DFT results

| compound | space group | system | functional | a-axis phonon thermal conductivity κph [W/m-K] | LTC along the b-axis [W/m-K] | c-axis lattice thermal conductivity [W/m-K] |
|---|---|---|---|---|---|---|
| gamma-Fe2WO6 | - | at a temperature of 300 K | r²SCAN+U | 4.9 | 3.5 | 6.2 |
| K2LiInBi2 | Ibam | at a temperature of 300 K | r²SCAN+rVV10 | 1.4 | 0.96 | 1.4 |